First-principles data

1. Pd3Ta2(110) slab [I4/mmm, tetragonal], 4.0 Å thick film: r2SCAN+SOC (remark: doubtful: it includes the strain energy of another functional's geometry) surface energy per unit area 2.3 J/m^2
2. VCsCl6(010) slab [C2/m, monoclinic], 13.8 Å thick film: HSE06 hybrid DFT calculated minimum vertical band gap 1.977 eV
3. Sr6InAl [I4/mmm]: r2SCAN meta-GGA cell volume per atom 44 Å³ per atom
4. Ti6O(010) slab [Cmmm, orthorhombic], 12.2 Å thick film: SevenNet-l3i5 (machine-learned potential) surface energy per unit area 1.5 J/m^2
5. Al3AuSc2 [R-3m, rhombohedral], neutral antisite Au on the Sc sublattice (AuSc), 24-atom supercell: BEEF-vdW density of electronic states g(E) within roughly 0.4 eV on either side of the Fermi level 0.654 states/eV per atom
6. ordered Ta0.2Nb0.8Mo [P4/mmm, tetragonal]: r2SCAN meta-GGA calculated VBM–CBM gap 0.0 eV
7. NbAu2 [I4/mmm], (001) surface, 12.1 Å film: r2SCAN+SOC calculated VBM–CBM gap 0.0 eV
8. ordered Al0.8In0.2As0.4Sb0.6 [Cm, monoclinic]: CAM-B3LYP (remark: doubtful: it includes the strain energy of another functional's geometry) formation energy referenced to the Cm phases of In5As2Sb3 and Al5As2Sb3 -1.291 meV per atom
9. SnPbS2(010) slab [C2/m, monoclinic], 4.1 Å thick film: HSE06 hybrid DFT ionisation energy 5.2 eV
10. FeB [Cmcm, orthorhombic], Mo-on-Fe substitution (MoFe), substitution level 1/12: GGA-PBEsol density of electronic states g(E) within roughly 0.4 eV on either side of the Fermi level 0.742 states/eV per atom, spin polarisation near the Fermi level -38.41 %, total magnetic moment per cell 14.9 μ_B, max. atomic spin moment m_s 1.455 μ_B
11. Bi2ZnO6 [P-31m, trigonal], neutral interstitial Bi (Bi_i), 27-atom supercell: r2SCAN+D3(BJ) (remark: doubtful: the cells may differ in a second way, such as a distortion that only some of them made, so their differences needn't come from the stated change) calculated widest band gap in the vicinity of the Fermi level 0.238 eV, calculated gap between the highest occupied and lowest unoccupied levels 0.000 eV [experimental value: undoped Bi2ZnO6 (P42/mnm): optical gap = 1.53 eV (diffuse reflectance)]
12. AlGaBAs3 [Cm, monoclinic]: HSE06 hybrid DFT calculated widest band gap in the vicinity of the Fermi level 1.378 eV, calculated gap between the highest occupied and lowest unoccupied levels 1.378 eV